Simulation summary

r2SCAN+rVV10//rev-vdW-DF2 predicts that the reaction RuO(MeCp)* → RuO* + (MeCp)* on Ru(0001) (remark: this method puts whole depositions too far uphill) has a reaction energy for separately adsorbed reactants and products of -0.02 eV.
RPBE//r2SCAN+rVV10 gives the etch step *MoO2 + *O → MoO3(g) (the Mo is an adatom, and takes O from the terrace) on Mo(110) with 3.6×10¹⁴ cm⁻² O adsorbed on the terrace (1.12 nm² surface cell) (remark: not checked against measurements; its electronic state is in doubt) a ΔE_r for forming the separated products of 4.99 eV, a ΔE_rxn (to adsorbed products) of 1.03 eV, a desorption energy of the product molecule of 3.96 eV, a reaction energy to the adsorbed product in its most stable configuration found of 0.50 eV and a desorption energy of the gaseous product from its lowest adsorbed form found of 4.48 eV.